r2SCAN gives the (Nb$_{Hf}$–Mg$_{Hf}$) defect complex in m-hafnium oxide (q = -1) (remark: such values missed their lab check) an initial-state O 1s core-level binding-energy shift relative to the perfect crystal (single atom 3.1 Å from the defect center, lower value of the 2 inequivalent sites at that distance) of -0.59 eV, an initial-state O 1s core-level shift (CLS, binding-energy scale) from pristine bulk for one atom in the shell 3.1 Å from the defect center, higher in value of the shell's 2 site classes of -0.08 eV, an initial-state O 1s core-level binding-energy shift relative to the perfect crystal (single atom 3.4 Å from the defect center, lower value of the 2 inequivalent sites at that distance) of -0.66 eV, an initial-state O 1s core-level shift (CLS, binding-energy scale) from pristine bulk for one atom in the shell 3.4 Å from the defect center, higher in value of the shell's 2 site classes of -0.02 eV, an initial-state O 1s core-level shift ΔE$_{B}$ with respect to the perfect crystal for the atom at 3.8 Å from the defect centre of 0.00 eV and an initial-state O 1s core-level shift ΔE$_{B}$ with respect to the perfect crystal for the atom at 4.0 Å from the defect centre of -0.72 eV.